Calculated properties

According to GLLB-SC, monoclinic GaAlO₃ (Cm) (+4.5% uniaxial strain along [100], other dimensions held) has a CBM effective mass of 0.36 mₑ.